DFT results

LaNiGe$_2$ in Cmcm by r2SCAN → phonon energy ħω below which 50% of the resistivity ρ(77 K) arises 14 meV
C15 LaPt2 in Fd-3m by r2SCAN → phonon energy ħω below which 50% of the resistivity ρ(77 K) arises 7.7 meV
Pd7Ga3 in C2/m by r2SCAN → phonon energy ħω below which 50% of the resistivity ρ(77 K) arises 9.4 meV
Sr2Rh5B4 in Fmmm by r2SCAN → phonon energy ħω below which 50% of the resistivity ρ(77 K) arises 16 meV